Calculated properties

| compound | space group | theory | result | expt. |
|---|---|---|---|---|
| NaSbTe2 | R3m | PET-OMat-S (machine-learned potential) | polycrystalline shear modulus in the Voigt-Reuss-Hill approximation 11.66 GPa; Young's modulus E in the Hill approximation 30.94 GPa; elastic constant C11 52.42 GPa; elastic constant C12 20.02 GPa; elastic constant C13 17.33 GPa; elastic constant C33 53.12 GPa | - |
| InB4PSb4 | I-4 | PET-MAD-S 1.6 (machine-learned potential) | polycrystalline shear modulus in the Voigt-Reuss-Hill approximation 64.47 GPa; Young's modulus E in the Hill approximation 156.4 GPa; elastic constant C11 160.2 GPa; elastic constant C12 50.10 GPa; elastic constant C13 58.03 GPa; elastic constant C33 164.1 GPa | - |
| Si6CSn4Ge | P1 | PET-OMAD-S (machine-learned potential) | polycrystalline shear modulus in the Voigt-Reuss-Hill approximation 36.65 GPa; Young's modulus E in the Hill approximation 94.45 GPa; highest Γ-point phonon frequency of the simulation cell 630.8 cm-1; formation energy referenced to the C2 phases of Si6CGe5 and Si6CSn5 17.89 meV per atom; ν_VRH 0.288; longitudinal wave velocity of the polycrystalline aggregate 5.205 km/s | - |
| Li3Ti3Ir3Sn2Si | Imm2 | PET-OMat-S (machine-learned potential) | polycrystalline shear modulus in the Voigt-Reuss-Hill approximation 71.40 GPa; Young's modulus E in the Hill approximation 184.1 GPa; highest Γ-point phonon frequency of the simulation cell 457.9 cm-1; formation energy referenced to the F-43m phases of LiTiIrSn and LiTiIrSi 6.196 meV per atom; ν_VRH 0.289; longitudinal wave velocity of the polycrystalline aggregate 5.087 km/s | - |
| marshite (copper monoiodide) | - | LDA | polycrystalline shear modulus in the Voigt-Reuss-Hill approximation 18.42 GPa; Young's modulus E in the Hill approximation 49.83 GPa; elastic constant C11 70.50 GPa; elastic constant C12 49.25 GPa; elastic constant C44 26.62 GPa | C11 = 45.1 GPa (sphalerite), C12 = 30.7 GPa (sphalerite), C44 = 18.2 GPa (sphalerite) |
| WMoN2 | P3m1 | PET-MAD-S 1.6 (machine-learned potential) | polycrystalline shear modulus in the Voigt-Reuss-Hill approximation 65.16 GPa; Young's modulus E in the Hill approximation 179.4 GPa; elastic constant C11 312.0 GPa; elastic constant C12 124.6 GPa; elastic constant C13 258.8 GPa; elastic constant C33 544.0 GPa | - |
| Hf2Ti2C3 | I4/mmm | SevenNet-0 (machine-learned potential) | polycrystalline shear modulus in the Voigt-Reuss-Hill approximation 106.5 GPa; Young's modulus E in the Hill approximation 271.4 GPa; elastic constant C11 456.7 GPa; elastic constant C12 74.87 GPa; elastic constant C13 98.43 GPa; elastic constant C33 349.2 GPa | - |
| Ag2HfP2 | P-3m1 | HSE06 | polycrystalline shear modulus in the Voigt-Reuss-Hill approximation 53.22 GPa; Young's modulus E in the Hill approximation 136.8 GPa; elastic constant C11 183.8 GPa; elastic constant C12 81.56 GPa; elastic constant C13 75.56 GPa; elastic constant C33 133.9 GPa | - |